* Ca3Ag3SbPAs in P-6, +1% biaxial strain in (0001), no Poisson relaxation: SevenNet-0 (machine-learned potential) ΔE vs. the undeformed cell 1.549 meV per atom, average in-plane stress (tensile positive) 1.079 GPa
* Ba2ZrNbO6 in Fm-3m: r²SCAN volume per atom 14.3 A^3/atom
* CdZn4S4Se in R3m, under uniaxial strain of -1.2% in the [11-20] direction: GGA-PBEsol a-axis lattice constant 3.888 Å, c-axis length 48.12 Å, crystallographic density Dx 4.636 g cm⁻³, mean NN distance 2.347 Å, shortest Zn nearest-neighbour distance 2.310 Å, first-shell Zn bond distance (max.) 2.436 Å
* S in P3_121: PET-MAD-S 1.6 (machine-learned potential) elastic stiffness coefficient c44 4.06 GPa, Voigt-Reuss-Hill Poisson ratio ν_VRH 0.297 [measured: S (amorphous, glassy): Poisson's ratio = 0.379 (273 K)]
* PtZnSi2 in P-3m1: LDA crystallographic density Dx 8.137 g cm⁻³, mean NN distance 2.468 Å, a-axis lattice constant 3.867 Å, c-axis length 4.990 Å, mean bond length between the Si site and its 6 nearest neighbours 2.564 Å
* 1T-TiSe2: LDA min. optical phonon freq. at Γ (imag. as negative) 143.5 cm^-1
* Bi5SbSeTe8, two-dimensional crystal, ε_biax = +1% in plane: revPBE+D3(BJ) ionization potential (IP) 5.27 eV
* GaAlNP in P3m1: PET-OMat-S (machine-learned potential) elastic stiffness coefficient c44 42.76 GPa, Voigt-Reuss-Hill Poisson ratio ν_VRH 0.273, Vickers hardness (empirical model) 7.960 GPa, longitudinal sound velocity vl (polycrystalline) 6.763 km s⁻¹, transverse sound velocity vt of the polycrystalline aggregate 3.778 km s⁻¹, elastic Debye temperature θD 497.7 K